Computed values

| formula | space group | case | method | remark | result |
|---|---|---|---|---|---|
| Y2IrIn | P4/mmm | - | optB88-vdW | - | electronic density of states near the Fermi level (within about 0.4 eV) 0.584 states/eV per atom |
| SnSi6C2Ge5 | P1 | - | r²SCAN | - | electronic density of states near the Fermi level (within about 0.4 eV) 0.084 states/eV per atom |
| Ta<sub>2</sub>AlRh<sub>5</sub> | P4/mmm | far pair | MS-B86bl | - | electronic density of states near the Fermi level (within about 0.4 eV) 0.354 states/eV per atom |
| Hf2Zr2VN5 | R-3m | O substituting for N (next to 3 Hf and 3 Zr), 1 in 20 | r²SCAN | - | electronic density of states near the Fermi level (within about 0.4 eV) 0.376 states/eV per atom; spin polarization around the Fermi energy 29.02 %; total spin moment m<sub>s</sub> of the cell 8.76 μ_B; highest spin moment of any atom 1.917 μ_B |
| HfPdCuGa | F-43m | - | r²SCAN | - | electronic density of states near the Fermi level (within about 0.4 eV) 0.349 states/eV per atom |
| Pd<sub>2</sub>Au<sub>5</sub>Ag | Pbam | neutral vacant gold site (site 2 of 3), 32-atom cell | HSE | - | electronic density of states near the Fermi level (within about 0.4 eV) 0.241 states/eV per atom |
| BaMg<sub>2</sub>Ga<sub>6</sub> | Immm | substitutional lanthanum impurity at the barium site, 1 in 4 | SOGGA | - | electronic density of states near the Fermi level (within about 0.4 eV) 0.333 states/eV per atom |
| 2H-TaS2 | P63/mmc | Pb substituting for Ta, 1 in 8 | r²SCAN+D3(BJ) | doubtful: the cells may differ in a second way, such as a distortion that only some of them made, so their differences needn't come from the stated change | electronic density of states near the Fermi level (within about 0.4 eV) 0.518 states/eV per atom |